## 8H-SiC, (0001) biaxial strain, ε = -0.75%
DFT-PBE results
strain normal to the (0001) plane: 0.155 %

## Al4Te2SeS in P3m1, (0001) biaxial strain, ε = +3%
PBE+D3(BJ) results
strain normal to the (0001) plane: -1.893 %

## Al6N5P in P3m1, (0001) biaxial strain, ε = -1%
DFT-PBEsol results
strain normal to the (0001) plane: 0.631 %

## FeCo2 in P-6m2, (0001) biaxial strain, ε = -2.4%
DFT-PBEsol results
remark: doubtful
strain normal to the (0001) plane: -1.435 %

## wurtzite BeSe in P63mc, (0001) biaxial strain, ε = +3%
DFT-PBEsol results
strain normal to the (0001) plane: -1.022 %

## ReSSe in P-3m1, (0001) biaxial strain, ε = +2%
r²SCAN+D3(BJ) results
strain normal to the (0001) plane: -1.857 %

## ε-W2C, (0001) biaxial strain, ε = -1.5%
DFT-r2SCAN results
strain normal to the (0001) plane: 1.605 %

## MgZnSSe in P3m1, (0001) biaxial strain, ε = -1.2%
DFT-PBEsol results
strain normal to the (0001) plane: 0.996 %